DFT results

Compound, Space group, System, Method, Result
Zr3Ti3SiAs2, #189, "(10-10)-oriented surface, 17.9 Å film", hybrid DFT (HSE06), density of states within about 0.2 eV of the Fermi energy 0.486 states/eV per atom
Y4Sc3, #139, "(100)-oriented surface, 8.5 Å film", hybrid DFT (HSE06), density of states within about 0.2 eV of the Fermi energy 1.085 states/eV per atom
Ir2CoAl, -, "(11-20) film, about 8 Å thick", DFT (LDA), density of states within about 0.2 eV of the Fermi energy 1.204 states/eV per atom; spin polarisation near the Fermi level -16.97 %; largest single-site spin moment (m_max) 1.235 μB
V5WRu4, #123, "(110)-oriented surface, 6.3 Å film", BEEF-vdW, density of states within about 0.2 eV of the Fermi energy 1.004 states/eV per atom
Pd2AgZn6, #189, "(10-10)-oriented surface, 12.8 Å film", r²SCAN+SOC, density of states within about 0.2 eV of the Fermi energy 0.305 states/eV per atom
Ag4Cu, #47, -, vdW-DF3-opt1, density of states within about 0.2 eV of the Fermi energy 0.258 states/eV per atom
RuIr4Co3, #123, "(110)-oriented surface, 9.3 Å film", N12, density of states within about 0.2 eV of the Fermi energy 1.646 states/eV per atom; spin polarisation near the Fermi level -18.09 %; largest single-site spin moment (m_max) 1.400 μB
CaZn, #166, "(11-20)-oriented surface, 8.7 Å film", DFT (PBEsol), density of states within about 0.2 eV of the Fermi energy 1.020 states/eV per atom